DFT results

Q: What does DFT-r2SCAN give for FeMnPd6 (P4/mmm)?
A: The net moment is 1.18 μB/atom.

Task: estimate the DFT-PBE result for Cr2N3V (R32) (on the lattice of VW2N3).
Answer: net moment 0.26 μB/atom